{"compound": "C solute occupying an interstitial site at a Σ75 (3 -4 0)/(2 -11 10) asymmetric boundary in bcc Mo, θ = 52.2°", "system": "ML-potential energy ranking 133 of 140 (1 = lowest energy), solute loading 0.67 atoms per nm²", "method": "RPBE", "remark": "not checked against measurements", "segregation energy from its most stable site in bulk Mo (negative if bound) [eV]": 0.00}